Q: What does SOGGA give for SrSi2 (P63mc)?
A: The B0 is 63 GPa.
Experiment gives SrSi2 (SrSi2 type, P4332) a bulk modulus of 50.3 GPa.

Q: What does PET-MAD-S 1.6 (machine-learned potential) give for ordered AgTlS1.5Se0.5 (C2)?
A: The B0 is 50 GPa.

Task: estimate the HISS result for V2NbFe (Fm-3m).
Answer: B0 207 GPa

Task: estimate the HSE06 result for ordered In0.75Al0.25As0.25Sb0.75 (P3m1).
Answer: B0 49 GPa

Task: estimate the PBEsol result for Ca2VNi2 (C2/m).
Answer: B0 68 GPa

Task: estimate the PBEsol result for rock-salt CaTe.
Answer: B0 41 GPa
Experimentally, CaTe (Fm-3m) has a bulk modulus of 42 GPa (rock-salt).

Q: What does PBEsol give for Sr2AuAs (R3m)?
A: The B0 is 32 GPa.

Task: estimate the HSE06 result for TiPdCuIn (F-43m).
Answer: B0 143 GPa